Formula  Space group  Case  Functional  Remark  E_f [eV]
scandium indium nitride (Sc6InN7)  C2/m  neutral scandium-site vacancy (site 3 of 3), 42-atom cell, chemical potentials of the pure elements  DFT (PBE)  doubtful: it includes the strain energy of another functional's geometry  9.2
lead zirconium titanium oxide (Pb3ZrTi2O9)  Cm  neutral titanium-site vacancy (6-fold site), 30-atom cell, chemical potentials of the pure elements  DFT (PBE)  doubtful: it includes the strain energy of another functional's geometry  13.0
hafnium diboride  P-3m1  neutral nitrogen interstitial, 54-atom supercell, B-rich conditions  DFT-LDA  doubtful: it includes the strain energy of another functional's geometry  2.7
Co2NiSi6  Immm  neutral Si vacancy (4-fold site), 36-atom cell, from the pure elements  DFT (PBE)  -  2.1